Computed values

Formula, Case, Method, Remark, Result
interstitial O2 molecule in a-InGaZnO of composition In:Ga:Zn = 2:1:1, "adjacent to a void, where the 0 charge state is a spin-triplet O2 molecule with one O coordinated to In at 2.56 Å and the other to no cation, EF at the conduction band edge, with respect to gaseous O2", HISS, "a learned potential made the glass; not checked against measurements, and a related check on crystals missed; without dispersion; one site in one model", energy required to form the defect in charge state 0 1.05 eV; energy required to form the defect in charge state -1 -0.25 eV; energy required to form the defect in charge state -2 -1.10 eV
V_O near the a-La2O3/a-HfO2 interface, "5.7 Å into the amorphous La2O3 from interface 1, site bonded to 4 La, EF at the VBM of amorphous La2O3, vs. O2 molecules", DFT-HSE06, one site in one model; not converged with the cell's size; not checked against measurements, formation energy of the -1 charge state 10.33 eV
Al(CH3)Cl adsorbed on Rh(100), -, optB88-vdW//rev-vdW-DF2, "the same calculation in rev-vdW-DF2 missed its lab check; some starts fell apart, so it may be short-lived", "ΔE_form (ref. Al(s), CH4(g), HCl(g), H2(g)) -2.88 eV"
germanium vacancy near the interface of SiO2 with the (001) surface of relaxed Si0.25Ge0.75, "9.0 Å from interface 2 into the Si0.25Ge0.75, site bonded to 3 Ge plus 1 Si, EF at Si0.25Ge0.75 valence-band top, chemical potential from Ge", HISS, one site in one model; not checked against measurements, formation energy of the -4 charge state 7.80 eV
"P_In point defect close to the Al2O3/InP(001) interface, In-terminated on the InP side", "3.0 Å into the InP from interface 1, the upper cation-terminated (001) face of InP against Al2O3, at a site bonded to 4 P, Fermi level at the VBM of InP, against black P and tetragonal In", DFT-HSE06, one site in one model; includes a wider rearrangement of the stack; a hybrid's energy for a metal is a doubtful reference; not checked against measurements, formation energy of the +2 charge state 0.92 eV
CCHCCH(O)CH2CH2CC on Ir(100), -, r2SCAN+rVV10//rev-vdW-DF2, the same calculation in rev-vdW-DF2 missed its lab check, "ΔE_form with CH4, H2O and H2 gases as the energy reference 7.63 eV"
Sb on Si's site near the interface of pseudomorphic Si0.75Ge0.25 on Si(001), "2.0 Å into the Si from interface 1, at a site bonded to 4 Si, Fermi level at the VBM of Si0.75Ge0.25, against rhombohedral Sb and Si", HISS, one site in one model; not checked against measurements, formation energy of the +1 charge state 0.07 eV
CH3N(CH3)CHCH on the Al-terminated (100) surface of NiAl, -, RPBE//rev-vdW-DF2, the same calculation in rev-vdW-DF2 missed its lab check, "ΔE_form with CH4, NH3 and H2 gases as the energy reference 4.04 eV"